DFT results

At the r²SCAN level, VNb2TaC4 (space group Pmm2, #25) shows a formation energy per atom of -0.64 eV per atom.